Relaxed structures from a DFT study of these cases:
- an O vacancy with added S near the interface of amorphous SiO2 on amorphous InGaZnO4
- an O vacancy near the interface of amorphous SiO2 on amorphous InGaZnO4

They can include metastable forms and reference structures, such as a clean host or a free molecule. Learned potentials proposed many of the starting structures, and made any amorphous part.

A periodic cell (Ga20In20O149SSi35Zn20, charge +3, net moment 1 μB), relaxed in r2SCAN:
245
Lattice="11 0 0 0 11 0 0 0 26.3236" pbc="T T T"
Si 9.259 10.084 0.145
O 7.57 9.969 0.229
O 4.638 10.257 0.283
O 6.685 1.888 0.359
O 9.707 0.551 0.517
O 1.555 7.454 0.529
Zn 8.795 2.164 0.625
O 4.635 3.761 0.562
Zn 0.463 5.774 0.566
Ga 6.239 0.171 0.736
O 2.141 2.501 0.747
O 1.951 10.386 0.807
In 5.429 5.79 0.894
O 9.557 5.981 1.029
O 6.681 7.446 1.175
O 9.979 9.045 1.197
Ga 0.906 8.778 1.847
Zn 3.029 3.889 1.943
In 8.663 7.546 1.943
In 1.813 1.017 2.179
O 9.067 3.204 2.231
O 1.08 4.743 2.205
Zn 4.545 9.473 2.515
O 6.069 10.874 2.525
O 4.347 5.455 2.67
O 2.685 8.508 2.811
Ga 10.704 3.649 2.894
O 10.952 7.52 3.089
O 6.055 2.919 3.181
O 0.704 10.298 3.162
O 3.466 10.994 3.259
O 0.49 2.079 3.434
O 3.188 2.609 3.447
Zn 7.89 2.528 3.558
Zn 3.678 7.049 3.659
O 8.191 8.587 3.718
Ga 5.61 4.594 3.769
Zn 0.836 5.957 3.842
In 5.008 1.276 3.919
O 7.08 5.719 3.944
Zn 7.381 10.316 3.891
Ga 2.244 9.883 4.131
O 5.142 8.318 4.155
O 8.538 0.84 4.324
O 10.372 4.595 4.528
In 10.663 0.622 4.704
Zn 6.829 7.482 4.824
In 9.999 8.223 4.812
O 2.448 6.195 4.898
Ga 2.582 2.264 5.146
O 6.071 10.888 5.247
O 1.815 0.609 5.415
O 4.844 4.687 5.444
In 8.437 5.054 5.433
O 7.377 3.229 5.579
O 2.769 9.038 5.668
O 10.817 9.82 5.773
O 4.318 1.967 5.89
Zn 4.936 9.319 5.867
O 8.629 7.077 5.996
O 0.217 7.004 6.123
Ga 3.205 5.037 6.232
O 1.909 3.597 6.309
Zn 10.894 3.729 6.311
In 7.999 1.343 6.442
O 10.146 1.92 6.35
Ga 1.931 7.557 6.444
Ga 5.695 3.561 6.688
O 6.203 7.982 6.82
O 8.33 10.41 7.096
In 2.089 10.52 7.228
O 9.459 4.807 7.352
O 3.057 6.433 7.404
O 4.345 10.205 7.497
Ga 4.655 1.022 7.571
O 6.24 1.952 7.627
Ga 10.052 6.674 7.557
Zn 10.149 9.846 7.603
O 6.642 4.936 7.694
Ga 7.58 8.855 7.693
O 4.058 3.956 7.845
O 1.591 8.641 8.101
O 2.885 1.298 8.236
Zn 5.681 6.627 8.223
Zn 10.444 1.702 8.342
O 0.411 0.052 8.421
Ga 2.437 3.097 8.352
O 9.245 8.186 8.418
O 8.542 2.198 8.597
Ga 8.013 4.045 8.636
O 0.616 3.264 8.787
O 0.384 6.178 8.824
In 2.332 7.014 9.341
O 4.446 7.664 9.377
O 6.964 9.332 9.39
O 5.209 0.729 9.617
Ga 6.904 1.578 9.629
Zn 4.877 4.14 9.702
Ga 10.875 4.684 9.744
In 4.895 9.632 9.662
Zn 0.951 9.658 9.887
O 6.642 3.404 10.056
O 9.026 4.752 10.052
O 3.17 3.09 10.184
O 6.463 6.327 10.368
O 3.617 5.615 10.476
O 2.888 10.028 10.454
In 3.17 1.077 10.56
In 8.584 9.186 10.654
O 10.289 10.349 10.695
O 1.363 8.019 11.033
O 7.823 1.031 11.181
Ga 8.021 5.877 11.169
Ga 4.885 6.82 11.175
O 0.674 5.029 11.357
Zn 2.545 4.346 11.471
O 9.132 7.28 11.595
Ga 10.642 0.851 11.742
O 1.456 1.184 11.858
O 10.159 2.633 11.911
O 4.805 8.553 11.941
In 8.062 2.926 12.017
O 4.095 0.617 12.389
In 0.195 6.891 12.39
In 2.749 8.93 12.485
O 7.547 9.397 12.484
O 7.628 4.848 12.639
O 5.894 2.631 12.964
Zn 0.311 3.851 12.984
O 4.52 5.871 13.009
Zn 7.986 0.242 13.107
O 9.981 -0.001 13.299
O 2.36 4.384 13.377
O 2.165 7.054 13.384
Ga 5.796 9.255 13.433
Si 5.096 1.303 13.507
Zn 8.486 7.965 13.476
O 10.312 5.424 13.713
O 6.164 0.105 13.827
In 2.353 0.893 13.757
In 5.905 4.496 13.79
Si 3.063 5.784 13.844
O 10.358 8.361 13.758
O 1.361 10.013 13.786
O 8.413 2.052 14.067
Si 10.767 9.867 14.175
O 6.667 7.781 14.275
O 4.046 9.401 14.383
O 4.025 1.724 14.642
S 0.584 2.262 14.906
Si 9.748 5.48 15.234
Si 9.298 2.472 15.313
O 3.383 5.791 15.421
O 8.604 6.641 15.41
O 6.309 5.359 15.516
O 9.119 4.027 15.634
Si 6.953 6.813 15.578
O 10.258 10.15 15.706
Si 3.925 9.81 15.972
O 10.998 5.729 16.195
O 2.619 10.828 16.18
O 1.508 2.349 16.268
O 5.253 10.59 16.378
O 9.364 1.529 16.589
O 7.753 10.598 16.698
O 4.389 3.838 16.831
Si 9.33 10.904 16.816
Si 3.551 5.214 16.932
O 6.449 7.591 16.886
O 3.916 8.544 16.976
Si 2.266 1.108 17.159
O 6.174 1.835 17.229
Si 6.378 0.218 17.319
O 2.085 4.979 17.585
Si 0.555 5.5 17.688
Si 4.876 2.648 17.801
Si 5.067 7.667 17.758
O 3.591 1.643 17.869
O 4.393 6.212 17.887
O 1.206 0.714 18.268
O 9.877 10.601 18.293
O 0.487 6.962 18.373
O 10.621 4.44 18.485
O 6.229 10.803 18.873
Si 10.854 0.586 19.145
O 5.574 8.27 19.173
O 10.068 1.984 19.313
O 5.264 3.203 19.265
O 2.507 8.068 19.692
Si 10.353 3.499 19.782
Si 1.059 7.345 19.824
Si 5.693 9.713 19.939
O 3.102 4.067 20.427
O 4.17 9.998 20.414
Si 4.688 3.89 20.604
O 0.072 8.359 20.603
O 0.261 10.981 20.561
O 0.672 3.424 20.698
O 9.128 4.063 20.7
O 1.228 5.976 20.651
O 5.276 5.385 20.835
Si 3.244 8.79 20.953
Si 1.741 4.531 21.132
O 6.575 9.739 21.285
Si 0.546 9.669 21.448
O 4.044 7.64 21.774
O 4.993 2.99 21.909
O 2.099 9.477 21.858
Si 5.005 6.381 22.082
Si 8.82 3.922 22.285
O 7.541 2.982 22.534
O 6.456 6.943 22.471
O 1.899 4.638 22.729
O 10.759 9.832 22.82
Si 6.649 10.346 22.808
O 5.994 0.823 22.884
O 8.872 8.014 22.869
Si 6.08 2.421 22.955
O 10.152 3.381 23.023
O 8.53 5.368 23.028
O 8.235 10.565 23.105
Si 7.846 6.838 23.234
O 4.362 5.499 23.312
Si 9.349 9.46 23.45
Si 2.923 5.001 23.906
O 5.981 9.392 23.916
O 5.726 2.917 24.47
Si 10.569 3.394 24.588
O 0.73 2.303 24.845
O 2.974 3.642 24.807
O 2.382 6.287 24.753
O 7.584 6.887 24.851
O 9.59 9.414 25.04
O 2.827 9.05 25.104
O 2.983 0.875 25.192
O 10.902 4.893 25.181
Si 2.238 2.331 25.447
O 9.138 3.139 25.357
In 8.718 5.245 25.64
Si 2.76 7.532 25.718
In 6.223 8.41 25.654
Si 5.92 3.211 26.045
Si 3.083 10.425 25.951
O 4.321 7.271 26.204
O 6.881 4.523 26.299

A periodic cell (Ga20In20O149SSi35Zn20, charge +1, net moment 1 μB), relaxed in r2SCAN:
245
Lattice="11 0 0 0 11 0 0 0 26.3236" pbc="T T T"
Si 9.238 10.092 0.135
O 7.548 9.992 0.227
O 6.686 1.911 0.321
O 4.608 10.31 0.312
O 9.702 0.568 0.409
O 4.619 3.772 0.545
O 1.531 7.497 0.518
Zn 8.801 2.177 0.633
Zn 0.474 5.798 0.599
Ga 6.231 0.21 0.745
O 2.102 2.574 0.757
O 1.917 10.468 0.803
In 5.412 5.803 0.91
O 9.582 6.01 1.063
O 6.746 7.403 1.156
O 9.952 9.075 1.208
Ga 0.837 8.826 1.881
Zn 2.981 3.957 1.984
In 8.704 7.545 2.04
In 1.792 1.087 2.204
O 9.067 3.228 2.216
O 1.052 4.808 2.259
Zn 4.496 9.544 2.461
O 6.068 10.936 2.523
O 4.311 5.479 2.665
O 2.537 8.551 2.806
Ga 10.656 3.714 2.941
O 6.048 2.971 3.15
O 10.83 7.575 3.148
O 3.438 0.036 3.248
O 0.655 10.392 3.152
O 3.188 2.647 3.439
O 0.516 2.181 3.514
Zn 7.892 2.592 3.586
Zn 3.578 7.096 3.605
Ga 5.589 4.621 3.77
O 8.134 8.589 3.792
In 5.003 1.325 3.917
Zn 0.722 6.015 3.931
Zn 7.375 10.371 3.893
O 7.061 5.755 3.994
O 5.025 8.382 3.983
Ga 2.196 9.94 4.133
O 8.577 0.868 4.27
O 10.251 4.666 4.561
In 10.645 0.659 4.719
Zn 6.633 7.536 4.667
O 2.409 6.215 4.889
In 9.931 8.284 4.927
Ga 2.529 2.307 5.124
O 6.083 0.024 5.265
O 1.813 0.638 5.413
O 4.818 4.716 5.441
O 7.348 3.22 5.569
In 8.286 5.142 5.616
O 2.754 9.072 5.641
Zn 4.945 9.421 5.779
O 10.886 9.849 5.803
O 4.277 2.033 5.887
O 0.233 7.01 6.136
Ga 3.16 5.034 6.202
O 1.854 3.629 6.302
Zn 10.813 3.727 6.274
O 8.627 7.196 6.264
In 7.897 1.242 6.373
O 10.09 1.915 6.368
Ga 1.96 7.588 6.423
O 6.111 7.968 6.631
Ga 5.663 3.538 6.663
O 8.325 10.27 6.96
In 2.069 10.522 7.221
O 3.2 6.489 7.346
O 9.463 4.823 7.408
Ga 4.628 1.016 7.52
Ga 7.652 8.625 7.52
O 4.29 10.213 7.492
O 6.202 1.946 7.627
O 6.644 4.953 7.611
Ga 10.128 6.686 7.627
Zn 10.122 9.896 7.622
O 4.027 3.996 7.852
Zn 5.332 6.629 7.863
O 1.616 8.611 8.095
O 2.889 1.311 8.244
Zn 10.409 1.7 8.335
O 0.417 0.056 8.442
Ga 2.434 3.1 8.388
O 9.367 8.206 8.527
O 8.505 2.18 8.595
Ga 7.98 4.044 8.652
O 0.621 3.209 8.844
O 0.476 6.097 8.819
O 6.979 9.169 9.22
In 2.358 7.016 9.343
O 4.472 7.625 9.363
In 4.94 9.604 9.529
O 5.248 0.687 9.642
Ga 6.903 1.581 9.62
Zn 4.885 4.182 9.704
Ga 10.884 4.638 9.763
Zn 0.958 9.653 9.884
O 6.632 3.409 10.041
O 9.037 4.699 10.088
O 3.208 3.071 10.213
O 2.924 9.988 10.433
In 3.221 1.038 10.537
O 3.602 5.622 10.502
O 6.481 6.227 10.486
In 8.596 9.079 10.513
O 10.277 10.306 10.704
O 1.359 8.005 11.034
Ga 4.913 6.817 11.143
O 7.837 1.041 11.179
Ga 8.051 5.824 11.229
O 0.684 5.001 11.376
Zn 2.56 4.325 11.486
O 9.173 7.234 11.604
Ga 10.662 0.801 11.729
O 1.482 1.117 11.84
O 10.201 2.586 11.959
In 8.106 2.896 12.039
O 4.805 8.51 11.959
O 4.12 0.597 12.397
In 0.214 6.867 12.395
In 2.761 8.908 12.447
O 7.534 9.358 12.372
O 7.704 4.796 12.72
Zn 8.005 0.182 13.02
O 5.913 2.599 13.002
Zn 0.335 3.829 12.992
O 4.523 5.845 13.046
O 9.997 10.959 13.307
O 2.367 4.363 13.403
O 2.174 7.038 13.397
Zn 8.509 7.996 13.401
Ga 5.818 9.222 13.398
Si 5.124 1.261 13.523
In 2.375 0.861 13.728
O 10.339 5.396 13.731
O 6.203 0.062 13.822
In 5.924 4.487 13.774
O 10.369 8.328 13.788
O 1.385 9.978 13.81
Si 3.07 5.767 13.859
O 8.432 1.995 14.084
Si 10.788 9.836 14.182
O 6.751 7.798 14.291
O 4.082 9.372 14.396
O 4.048 1.645 14.673
S 0.62 2.225 14.919
Si 9.774 5.441 15.244
Si 9.332 2.428 15.307
O 3.362 5.787 15.448
O 6.307 5.372 15.508
O 8.641 6.592 15.477
O 9.157 3.982 15.647
Si 7.001 6.801 15.579
O 10.287 10.122 15.722
Si 3.959 9.78 15.973
O 0.042 5.678 16.194
O 2.644 10.771 16.222
O 1.509 2.288 16.314
O 5.279 10.568 16.404
O 9.401 1.503 16.602
O 7.781 10.58 16.73
O 4.396 3.819 16.831
Si 9.361 10.881 16.821
Si 3.572 5.205 16.943
O 6.493 7.575 16.897
O 3.955 8.514 16.983
Si 2.294 1.058 17.179
O 6.197 1.822 17.241
Si 6.404 0.204 17.331
O 2.118 4.978 17.634
Si 0.579 5.48 17.692
Si 4.889 2.631 17.798
Si 5.111 7.645 17.757
O 3.617 1.616 17.882
O 4.437 6.188 17.898
O 1.266 0.657 18.324
O 9.913 10.573 18.3
O 0.475 6.951 18.364
O 10.648 4.422 18.494
O 6.252 10.799 18.891
Si 10.887 0.553 19.156
O 5.602 8.258 19.178
O 10.116 1.96 19.303
O 5.271 3.2 19.261
O 2.495 8.071 19.67
Si 10.379 3.473 19.782
Si 1.053 7.339 19.809
Si 5.705 9.703 19.942
O 3.117 4.068 20.446
O 4.172 9.985 20.394
Si 4.704 3.883 20.605
O 1.234 5.968 20.628
O 0.071 8.345 20.606
O 0.243 10.964 20.594
O 0.691 3.416 20.712
O 9.135 4.013 20.679
O 5.301 5.373 20.837
Si 3.243 8.781 20.931
Si 1.75 4.536 21.139
O 6.567 9.735 21.299
Si 0.545 9.646 21.466
O 4.037 7.622 21.74
O 2.106 9.463 21.848
O 5.011 2.969 21.896
Si 5.011 6.378 22.074
Si 8.823 3.914 22.27
O 7.554 2.961 22.529
O 6.447 6.967 22.463
O 1.895 4.682 22.73
O 8.867 8.011 22.833
O 10.776 9.792 22.849
Si 6.662 10.341 22.824
O 6.005 0.817 22.902
O 8.514 5.378 22.93
Si 6.09 2.418 22.963
O 10.158 3.41 23.023
O 8.256 10.562 23.085
Si 7.848 6.83 23.209
O 4.363 5.503 23.3
Si 9.345 9.438 23.455
Si 2.916 5.049 23.914
O 6.011 9.384 23.934
O 5.716 2.941 24.454
Si 10.56 3.443 24.599
O 2.402 6.361 24.727
O 0.724 2.347 24.838
O 2.956 3.696 24.814
O 7.606 6.869 24.822
O 9.541 9.36 25.044
O 2.82 9.108 25.119
O 2.983 0.94 25.202
O 10.909 4.936 25.186
O 9.128 3.184 25.354
Si 2.222 2.387 25.465
In 8.717 5.27 25.716
Si 2.753 7.588 25.734
In 6.268 8.4 25.68
Si 5.907 3.234 26.037
Si 3.061 10.487 25.972
O 4.315 7.317 26.228
O 6.858 4.551 26.279

A periodic cell (Ga20In20O149SSi35Zn20), relaxed in r2SCAN:
245
Lattice="11 0 0 0 11 0 0 0 26.3236" pbc="T T T"
O 7.647 9.973 0.141
Si 9.344 10.102 0.077
O 4.734 10.292 0.135
O 6.721 1.896 0.393
O 9.763 0.567 0.477
O 1.572 7.466 0.532
Zn 8.834 2.162 0.641
O 4.645 3.756 0.584
Zn 0.468 5.784 0.592
Ga 6.302 0.156 0.727
O 2.158 2.499 0.746
O 2.07 10.413 0.824
In 5.431 5.802 0.948
O 9.566 6.021 1.018
O 10.034 9.037 1.123
O 6.681 7.47 1.159
In 8.679 7.594 1.912
Ga 0.951 8.754 1.887
Zn 3.021 3.884 1.98
In 1.899 1.01 2.216
O 9.063 3.246 2.213
O 1.086 4.741 2.204
O 6.099 10.801 2.496
O 4.33 5.417 2.691
Zn 4.642 9.401 2.678
O 2.728 8.474 2.834
Ga 10.709 3.631 2.888
O 10.975 7.509 3.085
O 6.036 2.86 3.172
O 0.754 10.27 3.154
O 3.531 10.945 3.318
O 0.479 2.043 3.367
Zn 7.892 2.507 3.522
O 3.174 2.555 3.453
Zn 3.691 7.013 3.743
O 8.201 8.574 3.681
Ga 5.59 4.528 3.794
O 7.05 5.65 3.917
Zn 0.831 5.938 3.888
Zn 7.432 10.309 3.885
In 5.059 1.221 4.002
O 5.164 8.241 4.231
Ga 2.272 9.852 4.16
O 8.59 0.837 4.263
O 10.387 4.568 4.515
In 10.675 0.62 4.689
In 9.991 8.193 4.811
O 2.443 6.156 4.934
Zn 6.855 7.43 4.859
Ga 2.598 2.233 5.181
O 6.171 10.905 5.283
O 1.802 0.582 5.412
In 8.421 4.984 5.406
O 4.806 4.608 5.456
O 7.334 3.174 5.579
O 2.709 9.018 5.71
O 10.678 9.834 5.777
O 4.304 1.916 5.928
O 8.61 7.003 5.878
Zn 5.041 9.325 5.955
O 0.218 7.002 6.13
O 10.139 1.905 6.313
O 1.91 3.576 6.3
Zn 10.908 3.698 6.326
Ga 3.198 5.01 6.283
In 7.956 1.264 6.378
Ga 1.921 7.546 6.517
Ga 5.679 3.533 6.745
O 6.23 7.951 6.913
O 9.481 4.792 7.302
In 2.074 10.507 7.261
O 8.261 10.478 7.37
O 3.034 6.403 7.45
O 6.203 1.863 7.639
O 6.656 4.939 7.639
Ga 10.057 6.631 7.558
O 4.29 10.174 7.574
Ga 4.586 0.989 7.658
Zn 10.116 9.829 7.653
Ga 7.563 8.838 7.812
O 4.058 3.934 7.898
O 1.593 8.63 8.174
O 2.831 1.291 8.259
Zn 10.422 1.687 8.313
O 9.246 8.133 8.321
O 0.394 0.038 8.427
Ga 2.432 3.076 8.43
Zn 5.711 6.634 8.361
O 8.545 2.216 8.507
Ga 8.018 4.046 8.59
O 0.595 3.272 8.755
O 0.392 6.15 8.832
In 2.316 6.972 9.412
Ga 6.896 1.49 9.5
O 4.376 7.658 9.47
O 6.882 9.158 9.513
O 5.133 0.719 9.7
Ga 10.822 4.66 9.739
In 4.813 9.623 9.746
Zn 4.87 4.129 9.835
O 6.673 3.352 9.91
O 8.976 4.918 9.945
Zn 0.977 9.657 9.952
O 3.144 3.093 10.233
O 6.333 6.209 10.38
O 3.554 5.591 10.573
O 2.871 10.11 10.675
O 10.291 10.305 10.691
In 3.168 1.138 10.814
In 8.44 9.429 10.828
O 7.803 0.764 10.986
O 1.393 8.022 11.103
Ga 7.958 5.92 11.185
Ga 4.823 6.799 11.304
O 9.87 2.644 11.43
O 0.603 4.999 11.377
Ga 10.516 0.911 11.601
Zn 2.474 4.302 11.581
O 9.01 7.36 11.626
O 1.281 1.373 11.822
In 7.817 2.859 11.793
O 4.778 8.586 12.014
O 5.768 2.557 12.267
In 0.168 6.922 12.397
O 7.554 4.793 12.58
Zn 10.789 3.821 12.723
In 2.708 8.96 12.677
O 7.523 9.418 12.698
O 3.716 1.07 12.876
O 4.617 5.941 13.09
O 9.914 0.109 13.224
Zn 7.89 0.298 13.192
O 2.586 4.319 13.443
Si 5.166 1.59 13.455
O 2.178 6.996 13.455
Ga 5.726 9.289 13.541
O 10.141 5.555 13.628
Zn 8.466 7.943 13.581
O 5.982 0.18 13.651
O 10.371 8.458 13.675
O 1.319 10.198 13.805
In 1.913 1.294 13.901
O 8.202 2.142 13.89
In 5.891 4.319 13.855
Si 3.155 5.755 13.907
Si 10.723 9.972 14.086
O 3.985 9.308 14.488
O 6.588 7.968 14.554
O 5.169 2.586 14.699
S 0.24 2.899 14.689
Si 9.181 2.596 15.091
Si 9.631 5.495 15.163
O 8.579 6.743 15.348
O 8.813 4.128 15.501
O 6.263 5.417 15.492
O 3.447 5.732 15.505
O 10.204 10.218 15.606
O 2.659 1.615 15.743
Si 6.936 6.826 15.663
Si 3.989 9.593 16.11
O 10.869 5.691 16.162
O 5.248 10.578 16.32
O 9.213 1.599 16.352
Si 9.3 0.013 16.689
O 7.754 10.558 16.67
O 2.678 10.261 16.784
O 4.302 3.68 17.038
Si 3.561 5.1 16.998
O 4.272 8.275 16.975
Si 2.549 0.866 17.128
O 6.694 7.32 17.183
Si 6.374 0.133 17.312
O 6.233 1.746 17.396
O 2.031 4.939 17.55
Si 0.511 5.477 17.616
O 1.163 1.113 17.941
Si 4.892 2.5 17.949
Si 5.248 7.408 17.921
O 4.433 6.02 18.031
O 3.741 1.365 18.131
O 9.938 10.747 18.141
O 0.502 6.953 18.292
O 10.581 4.476 18.495
O 6.248 10.56 18.823
Si 10.967 0.717 18.935
O 10.08 2.012 19.336
O 5.313 3.124 19.396
O 5.61 8.061 19.369
Si 1.049 7.349 19.742
O 2.522 8.028 19.664
Si 10.35 3.529 19.784
Si 5.721 9.579 19.972
O 0.531 10.991 20.259
O 3.117 4.143 20.419
O 0.053 8.402 20.46
O 4.206 9.907 20.452
O 1.177 6.016 20.64
O 0.674 3.473 20.706
Si 4.689 3.885 20.655
O 9.117 4.074 20.709
O 5.332 5.355 20.909
Si 3.231 8.728 20.951
Si 1.743 4.588 21.116
Si 0.558 9.729 21.256
O 6.615 9.734 21.306
O 3.99 7.574 21.811
O 2.054 9.427 21.815
O 4.908 3.014 22.005
Si 5.026 6.374 22.125
Si 8.798 3.95 22.288
O 7.495 3.035 22.541
O 6.463 6.99 22.496
O 10.646 10.014 22.536
O 1.932 4.698 22.711
Si 6.623 10.356 22.819
O 5.972 0.838 22.864
O 8.897 8.068 22.855
Si 6.05 2.436 22.986
O 10.126 3.399 23.031
O 8.535 5.414 23.006
Si 7.871 6.89 23.238
O 8.19 10.604 23.176
O 4.404 5.505 23.375
Si 9.377 9.543 23.378
Si 2.936 5.027 23.918
O 5.936 9.386 23.894
O 5.734 2.887 24.516
Si 10.559 3.421 24.597
O 2.384 6.32 24.743
O 0.727 2.332 24.84
O 2.964 3.665 24.809
O 7.628 6.939 24.854
O 9.766 9.52 24.942
O 2.845 9.066 25.1
O 2.982 0.898 25.155
O 10.906 4.916 25.181
O 9.13 3.164 25.361
Si 2.236 2.345 25.451
In 8.716 5.263 25.662
Si 2.772 7.552 25.724
In 6.197 8.439 25.655
Si 3.147 10.453 25.927
Si 5.936 3.212 26.086
O 4.326 7.267 26.207
O 6.872 4.551 26.299

A periodic cell (Ga20In20O149SSi35Zn20, charge +1, net moment 1 μB), relaxed in r2SCAN:
245
Lattice="11 0 0 0 11 0 0 0 26.3236" pbc="T T T"
Si 9.328 10.115 0.088
O 7.63 9.987 0.15
O 4.709 10.293 0.174
O 6.709 1.908 0.4
O 9.752 0.577 0.495
O 1.563 7.472 0.534
Zn 8.823 2.174 0.642
O 4.636 3.769 0.593
Zn 0.46 5.792 0.589
Ga 6.288 0.169 0.731
O 2.141 2.509 0.756
O 2.036 10.414 0.829
In 5.426 5.815 0.942
O 9.56 6.027 1.03
O 10.019 9.049 1.133
O 6.682 7.479 1.168
In 8.676 7.601 1.93
Ga 0.935 8.778 1.875
Zn 3.023 3.897 1.975
In 1.875 1.023 2.215
O 9.074 3.25 2.221
O 1.084 4.758 2.212
O 6.092 10.831 2.506
Zn 4.619 9.431 2.644
O 4.337 5.44 2.696
O 2.702 8.493 2.832
Ga 10.709 3.65 2.901
O 10.956 7.534 3.093
O 6.047 2.893 3.187
O 0.734 10.296 3.164
O 3.511 10.969 3.311
O 0.503 2.08 3.417
Zn 7.896 2.517 3.521
O 3.19 2.581 3.454
Zn 3.683 7.036 3.724
O 8.192 8.581 3.712
Ga 5.595 4.56 3.799
Zn 0.826 5.965 3.87
Zn 7.414 10.323 3.894
In 5.046 1.249 3.983
O 7.056 5.685 3.952
O 5.149 8.275 4.205
Ga 2.261 9.866 4.154
O 8.587 0.847 4.27
O 10.374 4.597 4.527
In 10.671 0.632 4.7
In 9.991 8.22 4.825
O 2.434 6.183 4.927
Zn 6.835 7.46 4.862
Ga 2.584 2.255 5.165
O 6.149 10.94 5.287
O 1.803 0.604 5.425
In 8.416 5.015 5.433
O 4.807 4.641 5.461
O 7.33 3.2 5.604
O 2.718 9.038 5.707
O 10.729 9.842 5.797
O 4.298 1.948 5.928
Zn 5.012 9.348 5.925
O 8.625 7.04 5.955
O 0.213 7.025 6.145
O 10.127 1.923 6.322
O 1.904 3.589 6.309
Zn 10.895 3.716 6.314
Ga 3.187 5.027 6.265
In 7.936 1.279 6.373
Ga 1.921 7.561 6.5
Ga 5.67 3.542 6.735
O 6.212 7.963 6.88
O 9.471 4.804 7.334
In 2.062 10.521 7.254
O 8.281 10.454 7.273
O 3.022 6.412 7.442
Ga 4.588 1 7.624
Ga 10.031 6.668 7.557
O 4.291 10.188 7.571
O 6.196 1.879 7.661
O 6.641 4.946 7.663
Zn 10.118 9.851 7.656
Ga 7.555 8.85 7.761
O 4.051 3.943 7.894
O 1.596 8.648 8.173
O 2.842 1.295 8.279
Zn 10.417 1.703 8.304
Zn 5.699 6.633 8.323
Ga 2.424 3.086 8.405
O 9.225 8.164 8.402
O 0.392 0.057 8.45
O 8.534 2.21 8.53
Ga 8.009 4.043 8.598
O 0.594 3.282 8.764
O 0.367 6.191 8.841
In 2.319 6.987 9.393
O 4.394 7.65 9.444
Ga 6.891 1.507 9.533
O 6.893 9.223 9.463
O 5.149 0.716 9.734
Ga 10.822 4.685 9.716
In 4.824 9.62 9.711
Zn 4.862 4.12 9.791
O 6.661 3.369 9.944
Zn 0.977 9.653 9.939
O 8.977 4.848 9.993
O 3.139 3.09 10.227
O 6.376 6.257 10.395
O 3.566 5.592 10.542
In 3.158 1.118 10.737
In 8.509 9.203 10.728
O 2.878 10.088 10.654
O 10.271 10.252 10.694
O 7.856 0.864 11.028
O 1.393 8.014 11.098
Ga 7.956 5.862 11.214
Ga 4.834 6.783 11.281
O 0.612 5.005 11.358
Zn 2.495 4.318 11.547
Ga 10.47 0.862 11.592
O 9.921 2.636 11.579
O 9.063 7.271 11.641
O 1.26 1.308 11.775
In 7.846 2.887 11.829
O 4.768 8.55 11.991
O 5.777 2.577 12.336
In 0.185 6.9 12.4
O 7.54 4.79 12.642
In 2.713 8.951 12.641
O 7.529 9.363 12.586
Zn 10.909 3.824 12.745
O 3.713 1.013 12.83
Zn 7.895 0.259 13.05
O 4.567 5.874 13.073
O 9.919 0.081 13.245
Si 5.152 1.532 13.442
O 2.462 4.333 13.422
O 2.16 7.008 13.455
Ga 5.746 9.254 13.474
O 6.002 0.143 13.593
Zn 8.463 7.939 13.564
O 10.215 5.458 13.665
O 10.366 8.422 13.688
In 1.9 1.238 13.797
O 1.316 10.169 13.817
O 8.191 2.087 13.928
In 5.824 4.259 13.867
Si 3.107 5.746 13.894
Si 10.717 9.937 14.103
O 4.013 9.305 14.444
O 6.598 7.918 14.479
O 5.037 2.499 14.711
S 0.266 2.852 14.777
Si 9.148 2.537 15.131
Si 9.632 5.453 15.185
O 8.566 6.689 15.314
O 8.827 4.078 15.524
O 6.248 5.374 15.475
O 3.41 5.724 15.487
Si 6.917 6.79 15.617
O 10.203 10.176 15.628
O 2.405 1.813 15.729
Si 4 9.639 16.05
O 10.853 5.671 16.192
O 5.254 10.621 16.276
O 9.245 1.558 16.395
O 2.664 10.387 16.588
O 7.745 10.546 16.691
Si 9.299 10.962 16.718
O 4.325 3.727 17.013
Si 3.538 5.124 16.991
O 4.218 8.363 16.992
Si 2.47 0.926 17.099
O 6.638 7.344 17.106
Si 6.365 0.152 17.305
O 6.236 1.77 17.373
O 2.019 4.925 17.553
Si 0.496 5.46 17.648
Si 4.9 2.537 17.918
Si 5.216 7.458 17.888
O 1.125 1.094 17.959
O 3.717 1.415 18.008
O 4.394 6.075 17.999
O 9.931 10.7 18.172
O 0.479 6.934 18.316
O 10.575 4.438 18.507
O 6.192 10.601 18.814
Si 10.935 0.689 18.974
O 5.618 8.089 19.331
O 10.053 1.986 19.359
O 5.279 3.112 19.387
O 2.497 8.013 19.675
Si 10.334 3.505 19.808
Si 1.026 7.332 19.768
Si 5.696 9.597 19.964
O 0.534 10.972 20.279
O 3.098 4.132 20.42
O 4.173 9.902 20.432
O 0.035 8.389 20.487
O 0.664 3.445 20.719
Si 4.67 3.878 20.658
O 9.103 4.065 20.72
O 1.152 5.992 20.653
O 5.316 5.349 20.897
Si 3.216 8.717 20.956
Si 1.727 4.568 21.131
Si 0.55 9.712 21.285
O 6.587 9.75 21.297
O 3.995 7.57 21.8
O 2.047 9.408 21.834
O 4.898 3.007 22.001
Si 5.022 6.366 22.121
Si 8.786 3.949 22.303
O 6.46 6.981 22.485
O 7.481 3.038 22.553
O 10.64 10.014 22.558
O 1.923 4.684 22.722
Si 6.608 10.36 22.82
O 5.956 0.839 22.875
O 8.886 8.07 22.861
Si 6.036 2.437 22.995
O 10.117 3.398 23.038
O 8.531 5.415 23.014
Si 7.862 6.89 23.241
O 8.177 10.605 23.164
O 4.396 5.5 23.369
Si 9.361 9.545 23.387
Si 2.93 5.026 23.924
O 5.927 9.385 23.895
O 5.714 2.892 24.522
Si 10.55 3.427 24.604
O 2.383 6.324 24.744
O 0.717 2.336 24.849
O 2.958 3.669 24.822
O 7.613 6.941 24.855
O 9.74 9.529 24.953
O 2.835 9.073 25.106
O 2.972 0.902 25.173
O 10.898 4.923 25.186
O 9.12 3.174 25.366
Si 2.225 2.35 25.459
In 8.709 5.274 25.669
Si 2.764 7.557 25.726
In 6.197 8.445 25.659
Si 3.127 10.455 25.94
Si 5.923 3.222 26.09
O 4.32 7.279 26.211
O 6.862 4.559 26.301
